DFT results

CaCdCl4, sheet, on the lattice of CaZnCl4 / DFT (PBEsol) / mean distance to the nearest neighbour 2.631 Å / height between the outermost atoms 3.044 Å / mean distance from the Cd site to its 6 nearest neighbours 2.621 Å